Simulation summary

Task: estimate the a mean-field microkinetic model on rev-vdW-DF2 (worse than guessing on published processes) result for thermal ALD of Mo on Mo(110) from Mo(acac)3, then B2H6 (doses: 10 Pa for 2 s then 100 Pa for 10 s, with 5 s purges, acac: acetylacetonate) (remark: this model missed its lab check; the precursor already loosens a ligand as it lands; the model has no sink for the precursor's carbon, so any that stays limits growth; no growth of Mo, with solid B6O favoured; that may be false, as this functional puts deposition too far uphill).
Answer: net growth per cycle of molybdenum at a deposition temperature of 100 °C 0.00 atoms/nm²